PBEsol run on Ga2AlN3 (P3m1), at 12 GPa finished: change in volume = -5.374 %
PBE run on CdHgSeTe (R3m), P = 1 GPa finished: change in volume = -2.420 %
PBE run on Pb2ZrTiO6 (P4/mmm), at 3 GPa finished: change in volume = -1.780 %
PBEsol run on WMo (R-3m), at 12 GPa finished: change in volume = -3.883 %
r2SCAN run on InO4SrV (I4mm), P = 7.5 GPa (remark: doubtful: the cells may be in different spin or electronic states, so their differences needn't come from the stated change) finished: change in volume = -7.380 %
LDA run on Al3N8Ta3 (P-6), P = 10 GPa finished: change in volume = -5.755 %
PBE run on C2SiTi (P3m1), P = 6 GPa finished: change in volume = -3.064 %
PBE run on HgNSbTi (P3m1), P = 4 GPa finished: change in volume = -9.967 %
PBEsol run on FeMnO6Ti2 (R3), P = 3 GPa finished: change in volume = -1.619 %
r2SCAN run on MoN3W2 (I4/mmm), P = 4 GPa finished: change in volume = -1.090 %
r2SCAN run on C2Ge3Si (P3m1), P = 4 GPa finished: change in volume = -3.985 %
PBEsol run on Ba2FeTaO6 (P4/mmm), at 9 GPa finished: change in volume = -5.860 %
LDA run on CdMgO4Zn2 (P3m1), P = 16 GPa finished: change in volume = -9.062 %
PBE run on Cd5ZnS5Se (P3m1), at 1 GPa finished: change in volume = -1.803 %
rev-vdW-DF2 run on S2SnZn (P-6m2), P = 0.5 GPa finished: change in volume = -2.704 %
PBEsol run on Ge3Si3Sn2 (P3m1), P = 8 GPa finished: change in volume = -9.454 %